DFT results

Within r2SCAN+D3(BJ), NbPd3Zr4 (P4/mmm, #123) is found to have a ΔH_f of -0.45 eV/atom.